Computed values

Crystal, Symmetry, Method, Remark, Formation energy from the elements [eV per atom], lab value
In1 O6 Pb2 Sb1, P4/mmm, MACE-MPA-0 (machine-learned potential), -, -1.4, -
PdV2O4, Imma, PBE+U, -, -1.8, -
B1 Ge2 V1, R3m, PBE, doubtful: it includes the strain energy of another functional's geometry, 0.2, -
Mn1 Na1 O8 Ti3, Cm, PBE+U, -, -3.1, -
Hg4 S3 Te5 Zn4, P3m1, PBEsol, -, -0.3, -
Ge1 O2 Pb1, Cm, rev-vdW-DF2, -, -1.2, -
As1 Co2 Cu2 P1, P4mm, PBEsol, -, -0.1, -
Mg1 O2 Zn1, P3m1, PBE+D3(BJ), -, -2.1, -
SrHfO3, Cmcm, LDA, doubtful: it includes the strain energy of another functional's geometry, -3.7, "SrHfO3 (monoclinic): formation enthalpy -1827 kJ/mol, or -3.787 eV/atom"
As1 Br1 Mo1, R3m, PET-MAD-S 1.6+D3(BJ) (machine-learned potential), -, -0.4, -
Cl1 Cs6 I1 O2, P-6m2, RPBE, doubtful: it includes the strain energy of another functional's geometry, -1.2, -
Mg4Te3S, Cm, AM05, doubtful: it includes the strain energy of another functional's geometry, -0.9, -
W2SeTe3, P3m1, optB88-vdW, -, -0.1, -
Cd1 In4 Mg1 O8, F-43m, rSCAN, doubtful: it includes the strain energy of another functional's geometry, -1.9, -
Au2Cu2InAg, I4mm, r2SCAN, -, 0.0, -
In3Sn, Cmmm, LDA, -, 0.0, -
Co1 Ni1 Os1 Si6, Imm2, LDA, -, -0.4, -
SnSi2CGe2, Cm, PBE, -, 0.3, -
Fe2 O6 Ru1 Sc1, R3, PBE, -, -1.7, -
Zn2SiO4, I4/mmm, PBE, -, -1.5, "Zn2SiO4 (R-3): formation enthalpy -1636.7 kJ/mol, or -2.4233 eV/atom (298 K)"
Al1 Co4 Mn3, Im-3m, MACE-MPA-0 (machine-learned potential), -, -0.2, -
N2 Si1 Zn1, R3m, PET-OMat-S+D3(BJ) (machine-learned potential), -, -0.6, -
Mo1 S3, Pm-3m, PBE, -, 0.0, "Mo1 S3 (phase not stated): formation enthalpy -61.2 kcal/mol, or -0.663 eV/atom (298 K)"
Co1 Ge1 Pd1 Si1, Pm, r2SCAN, doubtful: it includes the strain energy of another functional's geometry, -0.4, -
C2 Ta1 W1, R-3m, PBE, -, -0.2, -
Cd1 Mg1 O4 Sn2, Pm, LDA, -, -1.7, -
Mo1 Se8 W3, P6_3/mmc, optB88-vdW, doubtful: it includes the strain energy of another functional's geometry, -0.5, -
beta-quartz SiO2, -, PBE+D3, -, -2.7, "SiO2 (alpha quartz, P3121): formation enthalpy -910.94 kJ/mol"
Si2CGe, Cm, revPBE+D3(BJ), doubtful: it includes the strain energy of another functional's geometry, 0.1, -
rock-salt TiN, Fm-3m, BLYP, -, -1.7, "formation enthalpy -337.6 kJ/mol, or -1.749 eV/atom (osbornite, 298 K)"
LiFeGaF6, P321, PBE+U, -, -2.9, -
O8 Si3 Ti1, P-4m2, SevenNet-0 (machine-learned potential), -, -2.9, -